Simulation summary

Formula; Case; Method; Result
solid Al(C3H9As)Cl3 (C3H9As has SMILES C[As](C)C); hypothetical molecular crystal built by substitution into the Ga analogue's structure, P21/m, 2 f.u. per primitive cell; rev-vdW-DF2; "mean bond length ⟨d(Al–Cl)⟩ 2.146 Å; mean bond length ⟨d(Al–As)⟩ 2.499 Å; smallest intermolecular Cl–H separation 2.72 Å; smallest intermolecular Cl–C separation 3.64 Å; smallest intermolecular As–Cl separation 3.94 Å; smallest intermolecular Cl–Al separation 4.08 Å"
solid Al(C2H6Te)Cl3 (C2H6Te has SMILES C[Te]C); molecular crystal, space group Pbcm, 4 formula units per primitive cell; rev-vdW-DF2; "mean bond length ⟨d(Al–Cl)⟩ 2.148 Å; mean bond length ⟨d(Al–Te)⟩ 2.711 Å; smallest intermolecular Cl–H separation 2.81 Å; smallest intermolecular Cl–C separation 3.46 Å; shortest C···C contact between neighboring molecules 3.57 Å; smallest intermolecular Te–Al separation 4.00 Å"
solid Al2(NEt2)2(tBu)2Cl2; molecular crystal, space group P-1, 1 formula unit per primitive cell, hypothetical packing copied from the Ga analogue; rev-vdW-DF2; "mean bond length ⟨d(Al–Cl)⟩ 2.180 Å; mean bond length ⟨d(Al–C)⟩ 1.999 Å; mean bond length ⟨d(Al–N)⟩ 1.977 Å; smallest intermolecular Cl–H separation 2.92 Å; shortest H···H contact between neighboring molecules 2.30 Å; smallest intermolecular Cl–C separation 3.59 Å"
solid Al(NMe3)2Cl3; crystal of discrete molecules packed in Pnma, primitive cell of 4 f.u.; rev-vdW-DF2; "mean bond length ⟨d(Al–Cl)⟩ 2.199 Å; mean bond length ⟨d(Al–N)⟩ 2.176 Å; smallest intermolecular Cl–H separation 2.84 Å; shortest H···H contact between neighboring molecules 2.26 Å; smallest intermolecular C–H separation 3.07 Å; smallest intermolecular Al–C separation 4.32 Å"